Calculated properties

## NiH [F-43m]
DFT (PBE) results
mass per unit volume: 7.04 g/cm³
energy relative to competing phases: 14 meV per atom
cohesive energy: 3.53 eV/atom
Fermi-level density of states: 0.39 per eV per atom